Simulation summary

With DFT (PBE), we obtain for an isolated sheet of HfNbS4 (remark: doubtful: the cell and its end members may not have kept one structure) an enthalpy of mixing from the two-dimensional end members HfS2 and NbS2 of the same structure type of 51.48 meV/atom.